First-principles data

- RbBe2F5 in C2: r2SCAN (remark: without LO-TO splitting) highest optical phonon frequency at Γ 970 cm^-1
- NbMnAl2 in Imm2: r2SCAN volume 14.0 Å³/atom
- Zn2Pt3Sb in P-3m1: LDA volume 15.8 Å³/atom
- AlSr2AsO6 in Fm-3m, -1% axial strain in the [111] direction: r2SCAN (remark: doubtful: two programs disagree under PBEsol) calculated min. direct gap 2.277 eV
- SnTi3 in Pm-3n: OFR2 formation energy -0.31 eV atom⁻¹
- TaBiCaBaO6 in R3: SOGGA11 (remark: doubtful) orientationally averaged effective hole mass (harmonic average) 0.890 m0
- ScGaAl2N4 in Pmm2, -1% biaxial strain in the (001) plane: r2SCAN ΔE vs. the undeformed cell 1.645 meV atom⁻¹, direction-averaged in-plane stress σip (positive for tension) -2.308 GPa
- PdNi2Al in P4/mmm, -1.5% uniaxial strain along [001]: r2SCAN density of states within about 0.2 eV of the Fermi energy 0.598 states/eV per atom, average electron speed at the Fermi level 3.306 10⁵ m/s, spin polarization near EF -64.36 %, highest spin magnetic moment among all atomic sites 0.442 μB, ΔE vs. the undeformed cell 1.262 meV atom⁻¹, uniaxial stress (tension positive) -2.206 GPa
- Al6GaP7 in R3m: HSE06 (remark: doubtful: it includes the strain energy of another functional's geometry) formation energy -0.70 eV atom⁻¹
- Ag2B in P63/mmc: PBEsol calculated band gap Eg 0.00 eV
- KAgF2 in R-3m: DD-r2SCANH calculated min. direct gap 7.922 eV
- Al3InP2As2 in Amm2, +2.4% axial strain in the [100] direction: GLLB-SC calculated band gap Eg 2.20 eV
- Sn2AuZr in P4/mmm: r2SCAN volume 21.3 Å³/atom
- GaRhEu in P4/nmm: HSE06 total magnetic moment per atom 2.35 μB per atom
- Al2GaN3 in P-3m1, [0001]–[1-100] shear strain: +1.2%: PET-OMAD-S (machine-learned potential) ΔE vs. the undeformed cell 0.559 meV atom⁻¹, τ_shear 1.757 GPa
- AlLaSeS in Pm: r2SCAN volume 23.9 Å³/atom
- AuPdTi6 in Pm-3: PBEsol calculated band gap Eg 0.00 eV
- Al3InP3As in Pmm2: PET-OMAD-S (machine-learned potential) VRH shear modulus G 36.02 GPa, Young's modulus (Voigt–Reuss–Hill average) 93.01 GPa, Poisson's ratio (Hill) 0.291, HV (empirical estimate) 5.439 GPa, speed of sound (longitudinal, polycrystalline) 5.995 km/s, transverse acoustic velocity vT in polycrystalline form 3.255 km/s
- Cu2LaMg in P6_3/mmc: AM05+SOC calculated band gap Eg 0.00 eV
- MgGaPd2 in Fm-3m: rVV10 density of states within about 0.2 eV of the Fermi energy 0.415 states/eV per atom, average electron speed at the Fermi level 8.377 10⁵ m/s
- AuRhSr2N in P4/mmm: r2SCAN formation energy -0.75 eV atom⁻¹
- Pd2RaBa3O6 in C2: r2SCAN maximum zone-centre phonon frequency ω_max of the modelled cell 617.0 cm^-1
- NbTaBi2O8 in P2: r2SCAN formation energy -2.34 eV atom⁻¹
- Pd5GaSe in P4/mmm: LDA (remark: doubtful: it includes the strain energy of another functional's geometry) formation energy -0.36 eV atom⁻¹